First-principles data

HSE06 hybrid DFT gives Lu(SeO3)F in P2_1/m an atomic volume of 16.1 A^3/atom.
r2SCAN with independent particles and HSE06's gap, at 589 nm gives Ba3Ge2O4Te3 in R3m a birefringence at 589 nm (if below the direct band gap) of 0.191 and an index of refraction at λ = 589 nm (if hν is below the direct bandgap) of 2.36.
r2SCAN+rVV10 predicts that lanthanum platinum iodide (La2Pt2I) in P6_3/mmc has a formation energy from the elements of -1.20 eV/atom.
HSE06 hybrid DFT predicts that cesium sodium antimonide (CsNa2Sb) in Pmmn has a calculated lowest direct bandgap of 1.02 eV.